DFT results

Task: estimate the r2SCAN meta-GGA result for P21/c-phase Hf₀.₅Zr₀.₅O₂ with 12.5% of cation sites La, 6.25% of cation sites Ge and 3.12% of O sites vacant to compensate charge (stress-free, one quasi-random Hf13Zr13La4Ge2O62 cell) (remark: not checked against measurements).
Answer: theoretical band gap Eg (counting any defect levels) 3.9 eV

Task: estimate the HSE06 on r2SCAN+rVV10 geometries result for Gd-doped rocksalt Al₀.₆₇Sc₀.₃₃N with 16.7% of the cation sites substituted (stress-free, one quasi-random Al24Sc16Gd8N48 cell) (remark: this method missed its lab check; 4f levels left out).
Answer: theoretical band gap Eg (counting any defect levels) 1.8 eV

Task: estimate the HSE06 hybrid DFT result for tetragonal (P42/nmc) ZrO2 with Y on 12.5% of the cation sites and compensating vacancies on 3.12% of the O sites, with the dopants clustered on neighbouring sites (stress-free, Zr28Y4O62 cell) (remark: not checked against measurements).
Answer: theoretical band gap Eg (counting any defect levels) 5.4 eV

Q: What does r2SCAN meta-GGA give for boron-doped wurtzite GaN (16.7% of cation sites) ((0001) film at 0% biaxial strain, one quasi-random Ga40B8N48 cell) (remark: the same calculation in HSE06 missed its lab check)?
A: The theoretical band gap Eg (counting any defect levels) is 2.6 eV.

Q: What does DFT-LDA give for wurtzite GaN with Zn on 12.5% of the cation sites and compensating vacancies on 4.17% of the N sites (stress-free, one quasi-random Ga42Zn6N46 cell) (remark: the same calculation in HSE06 missed its lab check)?
A: The theoretical band gap Eg (counting any defect levels) is 0.6 eV.

Q: What does r2SCAN+rVV10 give for antipolar orthorhombic (Pbca) Hf0.5Zr0.5O2 with Y on 6.25% of the cation sites, Ge on 3.12% of the cation sites and compensating vacancies on 1.56% of the O sites (stress-free, one quasi-random Zr15Hf14Y2GeO63 cell) (remark: not checked against measurements)?
A: The theoretical band gap Eg (counting any defect levels) is 4.2 eV.

Task: estimate the DFT-LDA result for ZrO₂ in the tetragonal P42/nmc structure with Y replacing 6.25% of the cations, charge-balanced by vacancies on 1.56% of the O sites (clamped to the polar phase's (111) plane at +2% biaxial strain, in its own lowest orientation, one quasi-random Zr30Y2O63 cell) (remark: not checked against measurements; the tetragonal cell is distorted, and is tetragonal only on average).
Answer: theoretical band gap Eg (counting any defect levels) 4.0 eV

Task: estimate the HSE06 on r2SCAN+rVV10 geometries result for a 3-layer stack of GaS in AbbA CaaC AbbA stacking (sites lettered from the bottom, anions in capitals) (remark: not checked against measurements).
Answer: theoretical band gap Eg 2.7 eV

Task: estimate the HSE06 on r2SCAN+rVV10 geometries result for ZrO₂ (Pca2₁) doped with Ti at 6.25% of the cation sublattice ((111) film at -3% biaxial strain, one quasi-random Zr30Ti2O64 cell, uniform polarization reversal through the tetragonal structure).
Answer: theoretical band gap Eg (at the transition state) 4.6 eV

Task: estimate the DFT (PBEsol) result for rutile TiO2 ((100) film strained 50% of the way to the lattice of SnO2, space group Pnn2) (remark: not checked against measurements).
Answer: theoretical band gap Eg 2.1 eV

Q: What does HSE06 on r2SCAN+rVV10 geometries give for ZrO₂ in the tetragonal P42/nmc structure with Ca replacing 6.25% of the cations, charge-balanced by vacancies on 3.12% of the O sites (clamped to the polar phase's (001) plane at -2% biaxial strain, in its own lowest orientation, one quasi-random Zr30Ca2O62 cell) (remark: not checked against measurements)?
A: The theoretical band gap Eg (counting any defect levels) is 5.6 eV.

Task: estimate the HSE06 on r2SCAN+rVV10 geometries result for wurtzite Al₀.₆₇Sc₀.₃₃N co-doped with Mg (2.08% of cation sites) and Hf (2.08% of cation sites) (stress-free, one quasi-random Al30Sc16HfMgN48 cell, uniform polarization reversal through the layered hexagonal structure).
Answer: theoretical band gap Eg (at the transition state) 2.9 eV